DFT results

According to r2SCAN's bands fitted to HSE06's (with spin-orbit coupling), Li₂MgS₄Si (space group Pmn2₁, #31) has a band-gap energy of the bands employed, from HSE06 with spin-orbit coupling (SOC) of 4.49 eV.

According to r2SCAN's bands fitted to HSE06's (with spin-orbit coupling), Bi₂SnTe₄ (space group R3̄m, #166) has a band-gap energy of the bands employed, from HSE06 with spin-orbit coupling (SOC) of 0.05 eV.

According to r2SCAN's bands fitted to HSE06's (with spin-orbit coupling), ZnAlAsS (space group R3m) has a band-gap energy of the bands employed, from HSE06 with spin-orbit coupling (SOC) of 2.24 eV.

At the r2SCAN's bands fitted to HSE06's (with spin-orbit coupling) level, In4Se3S (space group Cm) (temperature: 600, bands: hse06, carriers: holes, doping: 19) shows a band-gap energy of the bands employed, from HSE06 with spin-orbit coupling (SOC) of 1.27 eV.

At the r2SCAN's bands fitted to HSE06's (with spin-orbit coupling) level, kesterite Cu2ZnSiS4 (space group I-4) shows a band-gap energy of the bands employed, from HSE06 with spin-orbit coupling (SOC) of 3.18 eV.

According to r2SCAN's bands fitted to HSE06's (with spin-orbit coupling), InMg₂N₄Sb (space group Pc, #7) (temperature: 900, bands: hse06, carriers: electrons, doping: 19) has a band-gap energy of the bands employed, from HSE06 with spin-orbit coupling (SOC) of 2.34 eV.

According to r2SCAN's bands fitted to HSE06's (with spin-orbit coupling), Cd₅OS₄ (space group I4̄, #82) (temperature: 600, bands: hse06, carriers: electrons, doping: 19) has a band-gap energy of the bands employed, from HSE06 with spin-orbit coupling (SOC) of 1.73 eV.

According to r2SCAN's bands fitted to HSE06's (with spin-orbit coupling), CdCu₂S₃SeSi (space group Cm, #8) has a band-gap energy of the bands employed, from HSE06 with spin-orbit coupling (SOC) of 2.08 eV.

According to r2SCAN's bands fitted to HSE06's (with spin-orbit coupling), AgCuHgSiTe4 (space group I-4) has a band-gap energy of the bands employed, from HSE06 with spin-orbit coupling (SOC) of 0.90 eV.

At the r2SCAN's bands fitted to HSE06's (with spin-orbit coupling) level, HgRb₂SnTe₄ (space group I4̄2m, #121) (temperature: 600, bands: hse06, carriers: electrons, doping: 19) shows a band-gap energy of the bands employed, from HSE06 with spin-orbit coupling (SOC) of 1.08 eV.

At the r2SCAN's bands fitted to HSE06's (with spin-orbit coupling) level, ordered CdTe₀.₂₅S₀.₇₅ (space group Pmn2₁, #31) shows a band-gap energy of the bands employed, from HSE06 with spin-orbit coupling (SOC) of 1.84 eV.

At the r2SCAN's bands fitted to HSE06's (with spin-orbit coupling) level, GaS₆Y₃ (space group Cmc2₁, #36) shows a band-gap energy of the bands employed, from HSE06 with spin-orbit coupling (SOC) of 3.09 eV.

According to r2SCAN's bands fitted to HSE06's (with spin-orbit coupling), ordered CuGa₀.₅Al₀.₅Te₂ (space group I4̄, #82) has a band-gap energy of the bands employed, from HSE06 with spin-orbit coupling (SOC) of 1.52 eV.

According to r2SCAN's bands fitted to HSE06's (with spin-orbit coupling), GeSe₂Sr (space group Pmc2₁, #26) has a band-gap energy of the bands employed, from HSE06 with spin-orbit coupling (SOC) of 1.07 eV.

According to r2SCAN's bands fitted to HSE06's (with spin-orbit coupling), Mg₂Te₃Zn (space group Cc, #9) has a band-gap energy of the bands employed, from HSE06 with spin-orbit coupling (SOC) of 2.64 eV.

At the r2SCAN's bands fitted to HSE06's (with spin-orbit coupling) level, CaSc₂O₄ (calcium scandate) (space group Pnma, #62) shows a band-gap energy of the bands employed, from HSE06 with spin-orbit coupling (SOC) of 5.22 eV.